Computed values

[LDA] Ag3Al3Cu2 (11-20) in R3m, #160, thickness t = 7.1 Å: work function = 4.41 eV
[PBEsol] Ba2InPPb, film with its surfaces parallel to the (010) planes, ~10 Å thick, indexed on the ordered crystal's axes, outermost In replaced by Ga: work function = 3.16 eV